DFT results

| crystal | space group | theory | result |
|---|---|---|---|
| Se4 Sn2 Ta1 Te2 | C2/m | PBEsol | heat of formation -0.36 eV per atom |
| Ga2CO | P-4m2 | LDA | highest zone-center phonon frequency of the computed cell 766.8 cm-1 |